DFT results

formula & space group & case & theory & remark & result \\
\hline
gas-phase dissociation BH3(AsH3)⁻ (in loosely held pieces) → BH2(AsH3)⁻ (rearranged) + H & - & - & ωB97M-V//ωB97X-D3(BJ) & not checked against measurements & ΔE$_{diss}$(0 K) 0.99 eV \\
InGaZnO$_{4}$ in the amorphous state & - & O atom (bonded to 3 In; 3.21 Å from the defect) at an O vacancy holding one H (charge -1; as H on metal; the missing O was bonded to 1 In and 3 Ga; nearest metals Ga at 2.0 Å, Ga at 2.2 Å, Ga at 2.5 Å, In at 2.5 Å and In at 2.9 Å) & r²SCAN & such values missed their lab check; a learned potential made the glass; metals trap two of the electrons, and in HSE06 such forms are almost never as stable as charge +1 & ¹⁷O quadrupolar coupling constant C_Q 5.91 MHz; quadrupolar asymmetry parameter η$_{Q}$ 0.38 \\
fluorite-type CoSi$_{2}$ & Fm$\bar{3}$m & V$_\text{Co}$–Cu$_\text{Co}$ pair, in the lowest form on its migration path & r²SCAN & a rival form or path lies close; not checked against measurements & lowest principal value of the force dipole tensor (positive when it dilates the crystal) -2.0 eV; median of the three elastic dipole tensor eigenvalues (positive when the crystal tends to expand) -0.9 eV; largest principal value of the elastic dipole tensor (positive for lattice expansion) -0.5 eV \\
substrate-free brookite-type TiO$_{2}$ film ((100) orientation, 6 cation layers) & - & indexed on a 9.2 × 5.4 × 5.1 Å cell, with 1 × (O replaced by 2 Cl) on each face per 28 Å² cell & one-shot HSE06 on r²SCAN+rVV10 orbitals and geometries & this method missed its lab check; the k-mesh can miss a band edge & depth of the bulk valence band maximum below the average of the two surface vacuum levels 9.30 eV \\
CH$_{3}$NH(ads) → CH$_{3}$N(ads) + H(ads) on the Co(0001) surface & - & - & RPBE//rev-vdW-DF2 & - & intrinsic activation energy of the surface step, from the adsorbed reactant 0.63 eV \\
HCOOH adsorbed on bare Cu2O(111) & - & coverage 0.81 per nm², intact & r²SCAN+rVV10 & partly dissociated, with a bond stretched by over 18% & adsorption energy (negative if bound) -1.56 eV \\
dissociation of adsorbed Ru(CH$_{2}$CHCHCH) into Ru* and CH$_{2}$CHCHCH* on Ru(10$\bar{1}$5) & - & - & optB88-vdW//rev-vdW-DF2 & this method puts whole depositions too far uphill & reaction energy for separately adsorbed reactants and products 0.52 eV \\
Li/1T-HfSe$_{2}$ monolayer with one upper-face Se monovacancy (one Li atom, no substrate) & - & where it lands from above, in a periodic sheet of 47 atoms & r²SCAN+rVV10 & the spin state depends on the k-mesh & highest occupied level relative to vacuum on the atom side -4.65 eV; E$_{LUMO}$ − E$_{vac}$ (atom side) -4.56 eV \\
amorphous SiO2 with 4.1 OH per nm² & - & reaction Ru(tmm)(CO)3 → Ru(tmm)(CO)2* + CO (Ru(tmm)(CO)3 = tricarbonyl(trimethylenemethane)ruthenium) at a full inhibitor layer of (3-aminopropyl)triethoxysilane (bound by APTES + H* → SiC7H18NO2* + C2H6O; 1.4 per nm²), 1.45 nm² cell, gas at 10 Pa & transition-state theory on ωB97M-V//r²SCAN+rVV10 & not checked against measurements; from a constrained structure, not a true saddle; one patch of a glass that a learned potential made; other bonds change too; the slab has a lower form; with estimated vibrations & log10 of net reaction events per site per second at 150 °C, disregarding competing reactions -17.1; log10 of net reaction events per site per second at 250 °C, disregarding competing reactions -14.2; log10 of net reaction events per site per second at 350 °C, disregarding competing reactions -12.2 \\
Y/Nb co-substituted Pca2₁ HfO$_{2}$ (Y on 6.25% of cation sites, Nb on 6.25% of cation sites) & - & (001) film at +2% biaxial strain, one quasi-random Hf28Y2Nb2O64 cell, single domain, axis 1 the long one and 3 along the polarization as counted from fluorite & GGA-PBEsol & not checked against measurements & elastic constant C$_{11}$ 236 GPa; elastic constant C$_{22}$ 355 GPa; elastic constant C$_{33}$ 342 GPa; elastic constant C$_{23}$ 105 GPa; elastic constant C$_{13}$ 67 GPa; elastic constant C$_{12}$ 71 GPa \\
the reaction SiFI2* → SiFI* + I* on Ni/Si-terminated NiSi(111) & - & - & r²SCAN+rVV10//rev-vdW-DF2 & not checked against measurements; the surface itself rearranges; an adsorbate has partly split & reaction energy for separately adsorbed reactants and products -0.98 eV \\
gaseous P(SH)⁻ & - & anion of: (sulfanyl)phosphorus & ωB97M-V//ωB97X-D3(BJ) & - & spin multiplicity of the ground state 2 \\
ferroelectric orthorhombic (Pca2_1) HfO$_{2}$ with 1.56% uncompensated oxygen vacancies (per O site) & - & (111) film at +2% biaxial strain, Hf32O63 cell & r²SCAN+rVV10 & - & average Bader charge of Hf 2.70 e; average Bader charge of O -1.37 e \\
bare TiN(100) & - & reaction W(CO)6 → W(CO)5* + CO*, 1.16 nm² cell & optB88-vdW//r²SCAN+rVV10 & not checked against measurements & reaction energy to the adsorbed products, relative to the separated reactants -1.41 eV \\
F on O's site in amorphous In-Zn oxide (In:Zn = 1:1) & - & at an O site originally bonded to Zn at 1.86 Å, Zn at 1.88 Å, In at 2.07 Å, Fermi level at the conduction band minimum, against ½F2 and ½O2 & r²SCAN & a learned potential made the glass; not checked against measurements; one site in one model & formation energy at charge +1 -1.09 eV \\
bare Mo(110) surface & - & Ga atom (in CH3Ga; bonded to C, and to 4 Mo of the surface) of reacted GaMe3 (split into CH3Ga (on Mo) and 2 × CH3 (on Mo)), coverage 0.89 per nm² & r²SCAN on r²SCAN+rVV10 geometries & other products may be lower & Bader charge on Ga in the ground state 0.22 e; atoms-in-molecules (AIM) charge on Ga with the core vacancy present and its charge counted -0.02 e; number of electrons gained by the adsorbate on core-hole formation from Bader analysis, which overestimates the charge transfer 1.19 \\
wurtzite BeO & P63mc & interstitial Zn & r²SCAN with HSE06 band edges & a lower state may be missing; the host's gap may be too narrow; the guest may have taken a host atom's site & (2+/+) level relative to the valence band maximum 5.69 eV; (2+/+) level's depth below the conduction band minimum 3.88 eV; (+/0) level relative to the valence band maximum 6.33 eV; (+/0) level's depth below the conduction band minimum 3.23 eV \\
amorphous Si$_{3}$N$_{4}$ with surface densities of 4.3 NH$_{2}$ and 4.3 NH per nm² & - & reaction RuCpEt(CO)2 → Ru(C5H5)Et(CO)* + CO (RuCpEt(CO)2 = dicarbonyl(cyclopentadienyl)(ethyl)ruthenium) at a full inhibitor layer of acetic acid (bound by AcOH + NH2* → C2H3O2* + NH3; 4.3 per nm²), less one molecule per cell,, 1.16 nm² cell & rev-vdW-DF2//r²SCAN+rVV10 & not checked against measurements; its edge-sharing tetrahedra may be unusually reactive; one patch of a glass that a learned potential made; the slab has a lower form & reaction energy to the adsorbed products, relative to the separated reactants 1.24 eV \\
the gas-phase reaction Zr(allyl)Cl3 → ZrCl3 + allyl & - & - & PBE0-D3(BJ) & - & shortest Zr-C bond length to the leaving ligand in the reactant 2.389 Å; longest Zr-C bond length to the leaving ligand in the reactant 2.470 Å; sum of Wiberg-Mayer bond orders to the leaving ligand 1.13; atoms-in-molecules (AIM) charge on the leaving ligand in the reactant -0.40 e; electronic dissociation energy to unrelaxed fragments 324 kJ/mol \\
interstitial Ti inside the layer in free-standing monolayer 1T-PtSe2 & - & - & HSE & a hybrid suits the metal reservoir poorly; not checked against measurements & neutral-defect formation energy with μ_Ti from hcp Ti -0.89 eV \\
two-atom system of uncharged P and Bi in free space & - & lowest electronic state found, relative to the separate atoms & scalar-relativistic LDA & not checked against measurements; lacks spin-orbit coupling, which matters here & interatomic potential at 1 Å 150.8 eV; interatomic potential at 1.1 Å 98.42 eV; interatomic potential at 1.2 Å 64.82 eV; interatomic potential at 1.3 Å 42.34 eV; interatomic potential at 1.4 Å 26.87 eV; interatomic potential at 1.5 Å 16.11 eV \\
conversion of the ring species cyclo[CH$_{2}$CH$_{2}$CH$_{2}$CHCH]* to cyclo[CH$_{2}$CH$_{2}$CHCHCH]* with release of H* onto Al/Co-terminated CoAl(110) & - & - & RPBE//rev-vdW-DF2 & - & intrinsic activation energy of the surface step, from the adsorbed reactant 0.60 eV; transition-state energy relative to the gas-phase reactant 0.40 eV \\
otherwise H-covered 4H-SiC(000-1) with bilayer steps & - & reaction SiCl2(g) → SiCl2* (addition to dangling bonds; the Si atom bridges the two sites) at an atom of a step's edge and the lower terrace's nearest (bare Si and bare C), 2.62 nm² cell & HSE06-D3(BJ)//r²SCAN+rVV10 & not checked against measurements; one of the step's bonds has already formed & E$_{ads}$ before reaction (negative = bound) -2.08 eV \\
TiO$_{2}$ (anatase, 8 f.u. cell, 1 Sn in place of Ti) & - & (101) film at +2% biaxial strain, space group Cm & r²SCAN+rVV10 & not checked against measurements & fraction of O character at the top of the valence band 0.97; Ti contribution to the conduction band minimum 0.98 \\
gallium incorporated at one lattice site of the silicon plane that terminates the (112) surface of tetragonal MoSi$_{2}$ & - & - & rev-vdW-DF2 & - & z(Ga) − z(top atoms of clean surface) 0.17 Å; off-site relaxation distance of gallium 0.22 Å; shortest Ga–Mo distance 2.58 Å; shortest Ga–Si distance 2.62 Å; AIM atomic charge q_Ga 0.21 e; max. host atom displacement 0.06 Å \\
hydroxylated m-HfO$_{2}$($\bar{1}$11) slab with 2.3 singly coordinated and 2.3 bridge-bonded OH groups per nm² of surface & - & surface Hf atom (bonded to 6 O, and to O of the adsorbate; 1.8 Å below the adsorbate-free surface's top heavy atom) beside intact adsorbed BuOH, coverage 0.76 per nm² & r²SCAN ΔSCF on r²SCAN+rVV10 geometries & its lab check passed, but had no case like this; less sure for a transition metal in a compound & Hf 4f7/2 binding energy shift relative to the substrate peak 0.15 eV; initial-state contribution to the Hf 4f7/2 core-level shift relative to the substrate peak 0.08 eV; Hf 4f7/2 final-state shift vs. the substrate line 0.07 eV \\
clean Ge(001)-2×1 & - & reaction Si2H6(g) → Si2H5* + H* (dissociative adsorption; Si2H5 goes to the Ge atom and H to the Ga atom) at the two atoms of one dimer (bare Ge and bare Ga), 2.56 nm² cell & HSE06-D3(BJ)//r²SCAN+rVV10 & not checked against measurements & E$_{ads}$ before reaction (negative = bound) -0.74 eV; energy change on going from the separated reactants to the product -1.36 eV \\
polar o-ZrO$_{2}$ with 6.25% of the cations replaced by Gd and 1.56% of the O sites left vacant as compensation & - & stress-free, one quasi-random Zr30Gd2O63 cell, single domain, axis 1 the long one and 3 along the polarization as counted from fluorite & r²SCAN+rVV10 & - & clamped-ion piezoelectric constant e33 0.61 C m⁻²; e33, ionic part -1.83 C m⁻²; elastic stiffness coefficient C33, clamped-ion contribution 421 GPa \\
In-Ga-Zn oxide (amorphous, 4:2:3 metal atomic ratio) & - & Ga atom (bonded to 4 O; to 5 O without the defect; 3.07 Å from the defect) at interstitial H (charge -1; as H on metal; nearest metals In at 1.7 Å, In at 2.1 Å, Zn at 2.9 Å, Ga at 3.0 Å and In at 3.1 Å) & r²SCAN & not checked against measurements; a learned potential made the glass; usually not the lowest form at this charge; without the cell's charged background, about 0.2 eV higher per unit of positive charge; with the core hole its sign may differ & Ga 1s binding energy shift without final-state effects, relative to the Ga average in the defect-free film -0.01 eV; ΔE$_{B}$(Ga 1s, initial state) with respect to the same site in the defect-free cell -0.01 eV \\
reaction Al(Cp)* → Al* + (Cp)* on Al/Rh-terminated RhAl(110) & - & - & RPBE//rev-vdW-DF2 & this method puts whole depositions too far uphill & reaction energy for separately adsorbed reactants and products 1.34 eV \\
YAG (Y3Al5O12) & Ia-3d & C on Al's site, on the 24d site with 4 O neighbours at a mean 1.77 Å, with the pure elements as reservoirs & r²SCAN with HSE06 band edges & not checked against measurements & defect formation energy E^f for a mid-gap Fermi level 6.46 eV; favoured charge state with the Fermi energy at the middle of the band gap 1 e \\
aqueous conversion of [Cu(C5HF6O2)(H2O)2] (distorted tetrahedral, singlet, ligand bound by 2 carbonyl O) to [Cu(C5HF6O2)(H2O)] (T-shaped, singlet, ligand bound by 2 carbonyl O) & - & balanced by liquid water; ligand, in any protonation state: hexafluoroacetylacetonate & LC-ωPBE-D3(BJ)/SMD//B3LYP-D4 with no outer waters & not checked against measurements & standard Gibbs free energy change at 25 °C -9.9 kJ/mol \\